compound; system; theory; remark; ⁶⁷Zn C_Q [MHz]; quadrupole asymmetry parameter η
amorphous InGaZnO₄ quenched at 3 K/ps; "Zn atom (bonded to 4 O; 3.43 Å from the defect) at an O vacancy (charge +2; the missing O was bonded to 2 In and 1 Ga; nearest metals In at 2.5 Å, In at 2.6 Å, Ga at 2.6 Å, Ga at 3.2 Å and Zn at 3.2 Å)"; r²SCAN; "such values missed their lab check; a learned potential made the glass; the sign means little, as η is near 1"; 20.9; 0.92